First-principles data

Mo (No. 229), titanium on the molybdenum sublattice at the γ$_{us}$ configuration for (110) slip by 1/2[1$\bar{1}$1] by PBEsol on r2SCAN geometries (remark: not checked against measurements) -> E$_{seg}$ at the site nearest the fault plane, negative for binding 0.064 eV, segregation energy at the lowest-energy site near the fault (negative = bound) 0.022 eV
SiC (No. 186), substitutional Pb on the Si site at the (4,2) single Shockley stacking fault on the (0001) plane, 6H polytype, Zhdanov notation read towards the Si face, charge state 0 by HSE06 on r2SCAN geometries (remark: not checked against measurements) -> E$_{seg}$ at the site nearest the fault plane, negative for binding 0.053 eV, segregation energy at the lowest-energy site near the fault (negative = bound) 0.000 eV
Ti in place of one Si atom 2.7 Å below the Si-terminated IrSi(011) surface, axes b < a < c by RPBE on rescaled rev-vdW-DF2 geometries (remark: the same calculation in rev-vdW-DF2 missed its lab check on pure metals; reference state: a whole plane shifted sideways, so it may depend on the slab's size) -> energy of the impurity at this site relative to the same kind of site 4.5 Å deep (negative means more stable here) -0.42 eV
substitutional Sn at the Ni site 0.3 Å below the Ni/Si-terminated NiSi(111) surface, lattice constants ordered b < a < c, tin displaced from the site upon relaxation by r2SCAN+rVV10 on rescaled rev-vdW-DF2 geometries (remark: the same calculation in rev-vdW-DF2 missed its lab check on pure metals; metastable, as the impurity lies lower away from the site; reference state: metastable, as a structure with a displaced host atom lies over 1 eV lower) -> energy of the impurity at this site relative to the same kind of site 4.0 Å deep (negative means more stable here) -3.23 eV
Au (No. 225), indium on the gold sublattice at the γ$_{us}$ configuration for (111) slip by 1/6[11$\bar{2}$] by RPBE on r2SCAN geometries (remark: not checked against measurements) -> E$_{seg}$ at the site nearest the fault plane, negative for binding -0.052 eV
Ru (No. 194), rhodium on a ruthenium site at an I1-type (0001) stacking fault by PBEsol on r2SCAN geometries (remark: not checked against measurements; the reference site may not be converged) -> E$_{seg}$ at the site nearest the fault plane, negative for binding -0.107 eV
ZnO (No. 186), fluorine on an oxygen site at an I1-type (0001) stacking fault, charge state +1 by PBEsol on r2SCAN geometries (remark: not checked against measurements) -> dopant segregation energy at the site closest to the fault plane, taken from the side of the polar fault with the lower dopant energy, negative values meaning segregation is favored 0.067 eV, dopant segregation energy at the most favorable site near the fault, taken from the side of the polar fault with the lower dopant energy, negative values meaning segregation is favored 0.002 eV
NiAl (No. 221), Ga_Al at the (110) APB, 1/2[1$\bar{1}$1] shift, after a sideways translation away from the ideal geometry by r2SCAN (remark: not checked against measurements) -> E$_{seg}$ at the site nearest the fault plane, negative for binding -0.123 eV
AlN (P63mc), Mg on Al's site at the prismatic stacking fault on (11-20), with a shift of 1/2[1-101], charge -1 by PBEsol on r2SCAN geometries (remark: not checked against measurements) -> E$_{seg}$ at the site nearest the fault plane, negative for binding -0.237 eV
Ge (No. 227), substitutional Sb on the Ge site at the (111) extrinsic stacking fault, charge state +1 by HSE06 on r2SCAN geometries (VASP) (remark: not checked against measurements) -> E$_{seg}$ at the site nearest the fault plane, negative for binding -0.023 eV, segregation energy at the lowest-energy site near the fault (negative = bound) -0.048 eV
Pt (No. 225), Hf_Pt at the (111) CTB by r2SCAN (remark: not checked against measurements) -> E$_{seg}$ at the site nearest the fault plane, negative for binding -0.033 eV, segregation energy at the lowest-energy site near the fault (negative = bound) -0.093 eV
GaAs (No. 216), N substituting for As at an intrinsic stacking fault (ISF) on (111), charge state 0 by HSE06 on r2SCAN geometries (VASP) (remark: not checked against measurements) -> E$_{seg}$ at the site nearest the fault plane, negative for binding 0.018 eV, segregation energy at the lowest-energy site near the fault (negative = bound) 0.009 eV